Computed values

r²SCAN run on HgBa2CuO4 (No. 123), neutral Hg-on-Ba antisite defect (HgBa), 32-atom simulation cell, with respect to the elemental phases finished: ΔE_f = 6.6 eV